Simulation summary

| compound | space group | system | method | result |
|---|---|---|---|---|
| AlPt3Y2Si4 | P-4m2 | neutral N_i defect, 30-atom simulation cell | BLYP | density of states within about 0.4 eV of the Fermi energy 0.317 states/eV per atom |
| MoRe2Ti5 | Pmm2 | - | HSEsol | density of states within about 0.4 eV of the Fermi energy 0.808 states/eV per atom; mixing energy relative to Ti5Mo3 and Ti5Re3 in the Pmm2 structure -22.23 meV/atom |